Calculated properties

monoclinic NaBaMgGeN3 (C2/m), (100)-oriented surface
functional: r2SCAN
surface formation energy: 0.88 J m-2

tetragonal YBeSi (I41md)
functional: r2SCAN
shear modulus: 87 GPa
Young modulus: 201 GPa

triclinic ordered Zr0.75Ti0.25NbO3N (P1)
functional: HSE06, of the electrons alone, at long wavelengths
birefringence magnitude: 0.231
index of refraction: 2.549

tetragonal Ba3Si4S (I4/mcm), temperature: 300
functional: Boltzmann equation in PET-MAD, on a structure that the potential relaxed and DFT didn't
average lattice thermal conductivity at room temperature from the Boltzmann transport equation with a machine-learned potential: 1.86 W m⁻¹ K⁻¹
κ_ph at room temperature along the most thermally conductive direction, from the BTE using a machine learning potential (MLP): 1.93 W m⁻¹ K⁻¹
smallest principal value of the MLIP-based BTE lattice thermal conductivity tensor at room temperature: 1.83 W m⁻¹ K⁻¹
ratio of largest to smallest principal lattice thermal conductivity at room temperature from the phonon Boltzmann equation with a machine-learnt potential: 1.06
mean phonon thermal conductivity κ_ph at room temperature for isotopically pure material (Boltzmann transport, machine-learned force field): 1.88 W m⁻¹ K⁻¹
mode-averaged relative phonon linewidth ⟨Γ/ω⟩ (MLFF + BTE, 300 K): 2.39 %

NbCoSn half-Heusler, (210)-oriented surface, NM calculation
functional: r2SCAN
surface formation energy: 2.47 J m-2

monoclinic La3YW4B16 (Pm)
functional: r2SCAN
crystallographic density D_x: 8.63 g/cc
decomposition energy (negative if stable): 33 meV per atom
cohesive energy of the solid: 6.64 eV per atom

MgCd3Te8 (R-3)
functional: r2SCAN+rVV10
cell volume per atom: 30.4 Å³/atom

NaBaHgBi (F-43m)
functional: r2SCAN+rVV10
magnetic moment: 0.00 Bohr magnetons per atom